Computed values

lanthanum oxyselenide (La2O2Se) (I4/mmm) by DFT (r2SCAN) => net magnetic moment 0.0 μB/atom